Within r²SCAN+U, monoclinic Fe$_{10}$O$_{11}$F$_{9}$ (Pm, #6) is found to have a conduction-band effective mass along the [101] axis of 1.6 mₑ, an electron effective mass along b of 16 mₑ and a conduction-band effective mass along the [10$\bar{1}$] axis of 18 mₑ.
Within r²SCAN+U, monoclinic Mn$_{3}$Ti(PO$_{4}$)$_{4}$ (Pm, #6) is found to have an electron effective mass along b of 0.86 mₑ, a conduction-band effective mass along the [10$\bar{1}$] axis of 2.3 mₑ and an electron effective mass along a direction 27° from [100] of 8.3 mₑ.
Within r²SCAN+U, monoclinic NaFeCr$_{2}$O$_{8}$ (C2/m, #12) is found to have an electron effective mass along b of 1.2 mₑ and a m$_{e}$* at 6° from the (100) plane normal of 12 mₑ.
Within r²SCAN+rVV10, orthorhombic CaPb$_{4}$S$_{5}$ (Immm, #71) is found to have an electron effective mass along b of 0.22 mₑ, an electron effective mass along [001] of 0.36 mₑ and an effective electron mass in the a direction of 0.43 mₑ.
Within r²SCAN+rVV10, triclinic C$_{13}$H$_{10}$N$_{2}$O$_{4}$ (P$\bar{1}$, #2) is found to have a m$_{e}$* at 3° from b of 2.3 mₑ, a m$_{e}$* at 5° from the (100) plane normal of 8.0 mₑ and an electron m* at 3° relative to the a–b plane normal of 12 mₑ.
Within r²SCAN+rVV10, rhombohedral CaBi$_{2}$Te$_{4}$ (R$\bar{3}$m, #166) is found to have an in-plane electron effective mass m*$_{ab}$ of 0.17 mₑ and an electron effective mass along [001] of 0.93 mₑ.
orthorhombic CsMgScS$_{3}$ (Cmcm, #63) was studied in r²SCAN+rVV10, where its electron effective mass along [001] equals 0.63 mₑ and its effective electron mass in the a direction equals 0.83 mₑ.
Within r²SCAN+U, triclinic CaV$_{4}$O$_{4}$(PO$_{4}$)$_{4}$ (P$\bar{1}$, #2) is found to have an effective mass of electrons at an angle of 10° to [110] of 1.6 mₑ, an effective mass of electrons at an angle of 10° to [1$\bar{1}$0] of 3.1 mₑ and an electron m* at 5° relative to the a–b plane normal of 31 mₑ.
C2H7N4O5PZn (P21/c) was studied in r²SCAN+rVV10, where its electron effective mass along [001] equals 3.1 mₑ, its electron effective mass along b equals 12 mₑ and its effective mass of electrons normal to the (100) plane equals 30 mₑ.
Within r²SCAN+rVV10, triclinic C$_{6}$H$_{12}$N$_{2}$O$_{5}$S (P$\bar{1}$, #2) is found to have an electron effective mass along a direction 2° from [100] of 1.3 mₑ and a m$_{e}$* at 2° from b of 4.0 mₑ.
Within r2SCAN meta-GGA, trigonal LiGaSnF$_{6}$ (P312, #149) is found to have an in-plane electron effective mass m*$_{ab}$ of 0.79 mₑ and an electron effective mass along [001] of 0.63 mₑ.
monoclinic SrAg$_{2}$F$_{4}$ (C2/m, #12) was studied in r2SCAN meta-GGA, where its electron effective mass along b equals 0.58 mₑ, its electron mass 2° off the c-axis equals 0.62 mₑ and its m$_{e}$* at 2° from the (100) plane normal equals 0.79 mₑ.